ordered Cs0.5K0.5ZnSb (space group No. 12) was studied in r2SCAN, where its lattice parameter a equals 7.874 Å, its cell length b equals 4.549 Å, its lattice constant c equals 11.35 Å, its D_calc equals 4.462 g/cm3, its nearest-neighbor distance averaged over all atoms equals 3.035 Å and its mean separation ⟨d⟩ between antimony and its 3 closest neighbors equals 2.626 Å.

A neutral N vacancy (V_N) (next to 6 In) in YIn3N4 (yttrium indium nitride) (space group No. 221) (vs. pure elements, 32 atoms/cell) was studied in LDA (remark: doubtful: it includes the strain energy of another functional's geometry), where its formation enthalpy equals 1.5 eV.

A neutral Al-on-As antisite in AlAsSe3 (space group C2/m) (30-atom cell, from the pure elements) was studied in r2SCAN+rVV10, where its formation enthalpy equals -1.6 eV.

Within PBEsol, FrAgSnCl5F (space group No. 1) is found to have a V/N of 31 Å³ per atom.

Within HSE06, F substituting for O (site 1 of 3) in CsNbP2O8 (space group C2/m) (1 in 24) is found to have a calculated largest energy gap near the Fermi level of 3.574 eV, a calculated gap between the highest occupied and lowest unoccupied levels of 0.194 eV, a cell spin magnetic moment of 1 μB and a maximum site-projected spin moment of 0.319 μB.

Sn substituting for Sb (Sn_Sb) (site 1 of 2) in FrRbSb3 (francium rubidium antimonide) (space group No. 69) (on 1 of 18 sublattice sites) was studied in r2SCAN (remark: doubtful), where its cell length b equals 11.13 Å.

A (110) film of RhPdZnGa (about 8 Å thick, with Cd for the outermost Ga) was studied in HSE06 (remark: doubtful), where its work function Φ equals 4.4 eV.

When YTiO3 (Pnma) is measured, the ordered moment is 0.77 μB (powder, for Ti, low temperature, neutron diffraction). Within PBEsol, perovskite YTiO3 (space group Pnma) is found to have a D(E) averaged from about 0.4 eV below to about 0.4 eV above E_F of 0.390 states/eV per atom, a spin polarization P close to the Fermi level of 64.10 % and a maximum site-projected spin moment of 0.660 μB.